Compound & Space group & Theory & Bulk modulus [GPa] \\
\hline
Y$_{3}$RhAl$_{3}$Sn$_{2}$ & P-62m & HSE06 & 87 \\
RbMgAs & P4/nmm & PBEsol & 26 \\
LuYRu$_{2}$Si$_{2}$ & P4mm & PBEsol & 119 \\
Pb$_{2}$SrS$_{3}$ & Immm & SOGGA11 & 51 \\